Computed values

Calculations on Pd4AuSn (space group C2/m) with r2SCAN yield a permittivity at 633 nm (ε1) of -8.4 and a permittivity at 633 nm (ε2) of 15.
With r²SCAN+rVV10, we obtain for Cs2Yb2AsP (space group P4mm) a states at the Fermi level of 0.35 per eV per atom.